First-principles data

r²SCAN gives a C dopant on a N site (C_N) (site 1 of 3) in Hf3ZrN4 in Pmmm (x_C = 12.5%) a density of states within about 0.4 eV of the Fermi level of 0.284 states/eV per atom. r²SCAN predicts that Sn substituting for N in Ga2NAs in R3m (1 in 7) has a density of states within about 0.4 eV of the Fermi level of 0.134 states/eV per atom. SCAN gives FeCo2O4 in Imma a density of states within about 0.4 eV of the Fermi level of 0.098 states/eV per atom, a spin polarisation near the Fermi level of -31.39 % and a largest spin moment on one atom of 4.097 μB. GGA-PBEsol predicts that C substituting for N (site 1 of 6) in HfZrN2 in Pm (1 in 12) has a density of states within about 0.4 eV of the Fermi level of 0.295 states/eV per atom. GGA-PBEsol predicts that ZnBi in Pbca has a density of states within about 0.4 eV of the Fermi level of 0.151 states/eV per atom. GGA-PBE gives Ti4NbN5 in R-3m a density of states within about 0.4 eV of the Fermi level of 0.441 states/eV per atom. GGA-PBEsol gives ZrCrN2 in P-6m2 a density of states within about 0.4 eV of the Fermi level of 0.625 states/eV per atom, a spin polarisation near the Fermi level of 37.13 % and a largest spin moment on one atom of 1.646 μB. LDA predicts that HfTi3N4 in R-3m has a density of states within about 0.4 eV of the Fermi level of 0.394 states/eV per atom. rev-vdW-DF2 gives ZrTi3Si8 in Amm2 a density of states within about 0.4 eV of the Fermi level of 0.288 states/eV per atom. GGA-PBEsol predicts that Ni6AlSb in Pmm2 has a density of states within about 0.4 eV of the Fermi level of 0.771 states/eV per atom. r²SCAN predicts that neutral antisite Ni on the Al sublattice (Ni_Al) (next to 2 Co and 6 Ni) in CoNi2Al3 in P-3m1 (36-site supercell) has a density of states within about 0.4 eV of the Fermi level of 0.398 states/eV per atom, a spin polarisation near the Fermi level of -21.17 %, a net spin moment of the cell of 10.04 μB and a largest spin moment on one atom of 1.271 μB. LAK predicts that a N dopant on an O site (N_O) in PdCoOS in R3m (sublattice concentration 1/7) has a density of states within about 0.4 eV of the Fermi level of 0.360 states/eV per atom.